Calculated properties

| Crystal | Case | Method | Remark | Result |
|---|---|---|---|---|
| the Σ15 (5-12)[11-2] symmetric tilt grain boundary in fluorite CoSi2 | - | r2SCAN | may include another fault beside the boundary; a lower structure may exist | distance from the center of the largest interstitial hole to the nearest nucleus 2.40 Å |
| twin boundary on (201) in MnP-type NiSi | - | r2SCAN | - | distance from the center of the largest interstitial hole to the nearest nucleus 2.16 Å |
| the (21-33) twin boundary in hcp Ru | - | r2SCAN | - | distance from the center of the largest interstitial hole to the nearest nucleus 2.10 Å |
| (012) twin in C54 TiSi$_{2}$ | lattice parameters labelled so that a < b < c | r2SCAN | - | distance from the center of the largest interstitial hole to the nearest nucleus 2.11 Å |
| (10-11)[1-210] STGB in hcp Os | - | r2SCAN | - | distance from the center of the largest interstitial hole to the nearest nucleus 1.92 Å |
| Σ19 (32-50)[0001] symmetric tilt grain boundary in hcp Zr | - | r2SCAN | r2SCAN puts another bulk phase lower; a lower structure may exist; may depend on the cell's size | distance from the center of the largest interstitial hole to the nearest nucleus 2.31 Å |
| diamond-cubic Si Σ17 (410)/[001] symmetric tilt GB | - | r2SCAN | - | distance from the center of the largest interstitial hole to the nearest nucleus 2.57 Å |
| (-112) twin boundary of monoclinic ZrO$_{2}$ | - | r2SCAN | a lower structure may exist; may depend on the cell's size | distance from the center of the largest interstitial hole to the nearest nucleus 2.26 Å |
| (11-27)[1-100] STGB in hcp Hf | - | r2SCAN | may depend on the cell's size | distance from the center of the largest interstitial hole to the nearest nucleus 2.35 Å |
| [1-10] symmetric tilt grain boundary Σ17(223) of body-centred cubic Ta | - | r2SCAN | may depend on the cell's size | distance from the center of the largest interstitial hole to the nearest nucleus 2.12 Å |
| the asymmetric 90° grain boundary (1 0 0)/(0 1 0) in δ-Ni2Si | - | r2SCAN | - | maximum interstitial hole radius, hole centre to nearest atom centre 1.96 Å |
| Σ31 (7-32)[11-2] symmetric tilt grain boundary in CsCl-type RuAl | - | r2SCAN | - | distance from the center of the largest interstitial hole to the nearest nucleus 2.20 Å |